- Co4 Ni3 Pd3 (space group P3m1): r2SCAN+rVV10 near-Fermi-level density of states (DOS, window half-width ≈ 0.2 eV) 0.997 states/eV per atom, electron spin polarization in an energy window around EF -71.14 %, largest single-site spin moment (m_max) 2.125 μB